Simulation summary

graphite(0001), one impact of a neutral 14 eV Ar atom, incident at 45° from the normal, on a line that passes 1.26 Å from C at the top and 0.43 Å from C at the top, slab at 0 K by r2SCAN molecular dynamics (remark: one trajectory, not a mean) -> d_max(Ar) below the top atom of the target (negative above it) -1.63 Å, smallest projectile–C internuclear distance during the collision 2.03 Å, highest recoil energy among the slab's carbon atoms 1.24 eV